Simulation summary

* Ti2Fe3OsSi2 [R3m], (0001) surface, no spin: r²SCAN (remark: may be polar) surface energy 3.38 J/m²
* LaPdP [P63/mmc], (10-12) surface: r²SCAN surface energy 1.03 J/m²
* tetragonal CaW2Al4(112) slab [I4/mmm, #139]: r²SCAN surface energy 1.91 J/m²
* cubic Ba3InN(100) slab [Pm-3m, #221]: r2SCAN+rVV10 surface energy 0.45 J/m²
* orthorhombic TiS2(013) slab [Immm, #71]: PBE surface energy 0.01 J/m²
* trigonal Li3TeI(0001) slab [P-3m1, #164]: r2SCAN+rVV10 surface energy 0.08 J/m²
* orthorhombic MoP2(021) slab [Cmc21, #36]: r²SCAN surface energy 1.71 J/m²
* trigonal Al2Hf5N8(0001) slab [P-3m1, #164]: r²SCAN surface energy 0.66 J/m²
* orthorhombic BiSCl(001) slab [Pnma, #62]: r2SCAN+rVV10 surface energy 0.27 J/m²
* Ta2B [Cmcm], (001) surface: r²SCAN surface energy 3.25 J/m²
* orthorhombic CsNi4S4(010) slab [Cmmm, #65], different cut, spin-unpolarized: PBE surface energy 0.27 J/m²
* cubic Pt2Ag(111) slab [Fd-3m, #227]: PBE surface energy 1.18 J/m²
* CaPb3 [Pm-3m], (100) surface: PBE surface energy 0.45 J/m²
* trigonal Li2CeN2(0001) slab [P-3m1, #164]: r2SCAN+rVV10 surface energy 0.85 J/m²
* hexagonal LaHTe(10-13) slab [P63/mmc, #194]: r2SCAN+rVV10 surface energy 0.95 J/m²
* tetragonal BaRu2Ge2(001) slab [I4/mmm, #139], alternative termination: r²SCAN surface energy 0.96 J/m²
* cubic Ba3BiN(211) slab [Pm-3m, #221]: r2SCAN+rVV10 surface energy 0.62 J/m²
* orthorhombic SrPtAl(101) slab [Pnma, #62]: r²SCAN surface energy 0.62 J/m²
* zinc-blende InAs [F-43m], (110) surface: r2SCAN+rVV10 surface energy 0.69 J/m² [lab value: surface energy = 0.43 J/m² (single crystal, (110) face, indentation)]
* rhombohedral Nd2BeTiO6(0001) slab [R-3, #148], alternative termination: r²SCAN (remark: may be polar) surface energy 1.56 J/m²
* orthorhombic TaON(100) slab [Pca21, #29]: r²SCAN surface energy 1.65 J/m²
* spinel MgRh2O4 [Fd-3m], (100) surface: r2SCAN+rVV10 (remark: may be polar) surface energy 2.15 J/m²
* cubic NaLiPtGa(331) slab [F-43m, #216]: r2SCAN+rVV10 surface energy 0.64 J/m²
* tetragonal BiOCl(001) slab [P4/nmm, #129]: r2SCAN+D4 surface energy 0.18 J/m²
* tetragonal PrFeSi3(100) slab [I4mm, #107], NSP calculation: r²SCAN surface energy 1.42 J/m²
* LiHfGe [P4/nmm], (110) surface: PBE surface energy 1.08 J/m²
* tetragonal CsTa2CP2(001) slab [P4/mmm, #123]: PBE surface energy 0.23 J/m²
* Chevrel-phase YMo6S8(11-20) slab: r²SCAN surface energy 0.57 J/m²
* hexagonal AcInSi(21-31) slab [P-6m2, #187]: r²SCAN surface energy 0.74 J/m²
* cubic Y3Th5Ru8(110) slab [Pm-3m, #221]: r2SCAN+rVV10 surface energy 1.55 J/m²
* trigonal Ni2Ga3(0001) slab [P-3m1, #164], NSP calculation: r²SCAN surface energy 1.61 J/m²
* orthorhombic LiAlGeSe4(101) slab [I222, #23]: r2SCAN+rVV10 surface energy 0.21 J/m²